Simulation summary

Q: What does HSE06 give for oxygen on the nitrogen site in rhombohedral Sr4N2HBr (space group No. 166) (site fraction 1/8) (remark: doubtful)?
A: The net μ_spin per cell is 0.500 Bohr magnetons and the maximum spin magnetic moment on a single atom is 0.020 Bohr magnetons.

Task: estimate the r2SCAN result for a neutral selenium vacancy (next to 2 Cd, 1 Mg and 1 Zn) in monoclinic magnesium cadmium zinc selenide (MgCdZnSe3) (space group No. 8) (36-atom simulation cell, with respect to the elemental phases).
Answer: formation energy 3.21 eV

Q: What does PBEsol give for the (101) surface plane of tetragonal ordered Li2S0.5Se0.5 (space group No. 123) (13.4 Å slab)?
A: The conduction band minimum below the vacuum level is 1.42 eV.

Task: estimate the HSE06 result for the (110) surface plane of cubic ScAgCuIn intermetallic (space group No. 216) (9.2 Å slab).
Answer: mean density of states in a window of roughly ±0.2 eV centred on E_F 0.376 states/eV per atom

Q: What does PBEsol give for monoclinic silver cadmium gallium selenide (AgCd2GaSe4) (space group No. 8)?
A: The ΔH_f is -0.45 eV/atom.

Q: What does PBEsol give for NiPtSe4 (space group P1) (remark: doubtful: it includes the strain energy of another functional's geometry)?
A: The ΔH_f is -0.33 eV/atom.

Q: What does r2SCAN give for rhombohedral ordered In0.2Ga0.2Al0.6Sb (space group No. 160)?
A: The theoretical widest DOS gap near the Fermi level E_F is 0.473 eV and the theoretical E_LUMO − E_HOMO is 0.473 eV.

Task: estimate the PBEsol result for a neutral H interstitial in PdPtSb2 (space group P-3m1) (36-atom cell, from the pure elements).
Answer: formation energy 0.92 eV

Task: estimate the PBEsol result for the (11-20) surface plane of rhombohedral ordered Cd0.8Zn0.2S0.2Se0.8 (space group No. 160) (8.4 Å slab).
Answer: conduction band minimum below the vacuum level 4.28 eV

Task: estimate the r2SCAN result for tetragonal Y3ZnGa2 intermetallic (space group No. 123).
Answer: cell volume per atom 22.6 Å³/atom

Q: What does HSE06 give for neutral platinum on the iridium site in tetragonal calcium iridium platinum silicide (CaIrPtSi2) (space group No. 129) (30-atom simulation cell)?
A: The mean density of states in a window of roughly ±0.4 eV centred on E_F is 0.276 states/eV per atom.

Task: estimate the vdW-DF result for a (110) film of LaYRuCu (about 7 Å thick).
Answer: mean density of states in a window of roughly ±0.2 eV centred on E_F 0.711 states/eV per atom